Computed values

According to rev-vdW-DF2, S2 W1 [No. 166] has an a of 3.174 Å, a c of 18.29 Å, a mass per unit volume of 7.742 g/cm3, a nearest-neighbor distance averaged over all atoms of 2.431 Å and a smallest separation between any tungsten atom and another atom of 2.431 Å. Experiment gives S2 W1 (hexagonal, P63/mmc) a density of 7.6 g/cm³ (298 K).
At the DFT-PBEsol level, Bi1 Cl6 Li1 [No. 148] shows an a of 6.269 Å, a c of 17.15 Å, a mass per unit volume of 3.658 g/cm3, a nearest-neighbor distance averaged over all atoms of 2.515 Å, a smallest first-neighbour distance of bismuth of 2.509 Å and a maximum distance from Bi to its first-shell neighbors of 2.509 Å.